First-principles data

According to r2SCAN+rVV10, substitutional bismuth on the titanium site (Bi<sub>Ti</sub>) in TiHf<sub>2</sub>S<sub>6</sub> (P-1) (1 out of 4) has a theoretical maximum bandgap in the neighbourhood of the Fermi energy of 0.963 eV and a theoretical energy of the lowest unoccupied state relative to the highest occupied state of 0.000 eV.
According to rev-vdW-DF2, a neutral vacancy on the tellurium sublattice (V<sub>Te</sub>) in B1 PbTe (32 atoms per supercell) has a theoretical maximum bandgap in the neighbourhood of the Fermi energy of 0.222 eV and a theoretical energy of the lowest unoccupied state relative to the highest occupied state of 0.222 eV. As measured, undoped PbTe (Fm-3m) has a band gap of 0.32 eV (298 K).